crystal, symmetry, system, functional, remark, result
a-InGaZnO4 surface at a coverage of 6.9 OH/nm², -, "band of the O-H stretch of hydrogen-bonded OH bonded to In and Zn (one mode per cell) at the reacting site after the step O-H* + O-AlMe2* → (O)2AlMe* + CH4 (earlier: AlMe3 monomer binds at O-H and loses Me as CH4), lateral cell size 1.2 nm²", PBEsol, "such values missed their lab check in r2SCAN+rVV10; one small patch, and a learned potential made the glass; another conformer than in r2SCAN+rVV10; the product may have lower forms", harmonic wavenumber 3389 cm-1
an As vacancy near the interface of HfO2 on GaAs(110), -, "0.9 Å into the GaAs from interface 1, the upper (110) face of GaAs against HfO2, at a site bonded to 3 Ga + 1 Hf", HSE06, one site in one model; a metastable level; includes a wider rearrangement of the stack; not converged with the cell's size; this method missed its lab check, vertical level above valence band of GaAs (charge +1 to 0) 1.41 eV; relaxation energy after the vertical transition (charge +1 to 0) 0.59 eV; vertical level above valence band of GaAs (charge 0 to +1) 0.00 eV; relaxation energy after the vertical transition (charge 0 to +1) 0.83 eV; mass-weighted displacement ΔQ between the charge states (+1/0) 6.0 amu^½ Å
the reaction Ru(acac)3* → Ru(CH3C(O)CHC(CH2)O)(acac)2* + H* on Ru(10-15) precovered with 10.6 B per nm², -, "1.69 nm² cell, acac: acetylacetonate", RPBE//rev-vdW-DF2, the surface itself rearranges; the search may have missed a lower arrangement of the layer; it binds differently on the clean surface, "energy of the transition state less that on the clean surface, both relative to the gas 0.99 eV"
monoclinic ZrO2, -, "Hf dopant on a Zr site adjacent to an Y dopant on a Zr site, charge +1, spin 1, about C1 symmetry, nucleus: Zr with 7 O at 2.09 to 2.18 Å, 2.18 Å from the atom with the most spin", DD-PBE0 on HSE06 geometries, "the sign means little, as η is near 1", quadrupole coupling eQVzz/h of ⁹¹Zr 22.5 MHz
gas-phase dissociative ionization e⁻ + SeMe(NEt2) → SeMe + NEt2⁺ (rearranged) + 2 e⁻, -, -, ωB97M-V//ωB97X-D3(BJ), not checked against measurements, thermochemical threshold energy at 0 K 7.04 eV
"elementary step CH2CH(CH2)NC(CH2)NC(CH2)CH2* → CH2C(CH2)NC(CH2)N* + CH2CHCH2* over (Ni,Si)-terminated NiSi(010) indexed with b < a < c", -, -, r2SCAN+rVV10//rev-vdW-DF2, not checked against measurements; the surface itself rearranges, reaction energy (each species adsorbed separately) 0.04 eV
Si on the Cu site at the CSL interface between Al-terminated θ-CuAl2(001) and Ta-terminated TaN(0001) in the WC structure, -, "solute coverage 1 atom per 1.08 nm², 3:15 coincidence cell, 15° rotation, TaN strained 0.1% and -3.7%", PBEsol, "the same calculation in r2SCAN missed its lab check; an idealized interface, with no sites tried inside the TaN; the fracture surfaces are metastable; a lower, rearranged form isn't counted; may depend strongly on the coverage; the conductor would break within itself first", Rice-Wang change in the work of separation per solute atom (negative if embrittling) (solute on the CuAl2 fracture surface) -0.35 eV
monoclinic HfO2, No. 14, "interstitial P, defect charge of +3", PBEsol, -, distance from P to O (the nearest O) 1.60 Å; stretching force constant between P and O (the nearest O) 24.1 eV/Å²; distance from P to O (the 2nd to 3rd nearest O) 1.63 Å; stretching force constant between P and O (the 2nd to 3rd nearest O) 18.3 eV/Å²; distance from P to Hf (the nearest Hf) 2.43 Å; stretching force constant between P and Hf (the nearest Hf) 16.9 eV/Å²
β-Si3N4(0001) with 6.0 NH2 and 6.0 NH per nm², -, "reaction N-H* + Sb(OEt)3 → N-Sb(OEt)2* + EtOH (first ligand exchange), 1.50 nm² cell", ωB97M-V//r2SCAN+rVV10, r2SCAN+rVV10 missed its lab check on barriers, "activation barrier (from the adsorbed state) 0.98 eV; transition-state energy (relative to the separated reactants) -0.09 eV; reverse barrier (from the adsorbed products) 0.86 eV; overall barrier (largest rise from any state to a later one, desorption included) 0.98 eV"
"Sr/Sn co-doped zinc-blende AlN (8.33% Sr and 8.33% Sn, as fractions of cation sites)", -, "zero pressure, one Al40Sr4Sn4N48 SQS", r2SCAN+rVV10, -, mean Bader charge of Al 2.48 e; mean Bader charge of Sn 1.97 e; mean Bader charge of Sr 1.41 e; mean Bader charge of N -2.35 e
"bare tetragonal SrTiO3(001), SrO-ended", -, "ordered monolayer of the amine C8H19N (R-NH2 → RNH2*, R = octyl), molecules packed at 4.95 per nm², 3 to a cell", rev-vdW-DF2, this kind of calculation missed its lab check, "monolayer thickness (from the uncoated surface's top atom to the molecules', not counting H) 10.9 Å"
reaction Ir(MeCp)(cod)* → Ir(cyclo[CH2CH2CHCHCH2CHCHCH])(MeCp)* + H* on Ir(100), -, "cod: 1,5-cyclooctadiene", harmonic transition-state theory on optB88-vdW//rev-vdW-DF2, "the same calculation in rev-vdW-DF2 missed its lab check on barriers; an adsorbate's ring lies on the surface, and has nearly left its metal; close to its periodic image, so may depend on the cell's size", "log10 of the backward rate constant in s⁻¹ (300 °C, per site at unit coverages) -19.1"